DFT results

Crystal, Symmetry, Method, Remark, Excess enthalpy over a mechanical mixture of P4/mmm La2FeGaC and P4/mmm La2FeAlC [meV/atom]
ordered La2FeAl0.5Ga0.5C, "I4/mmm, No. 139", rMS-RPBEl, doubtful: the cell and its end members may not have kept one structure, 1.566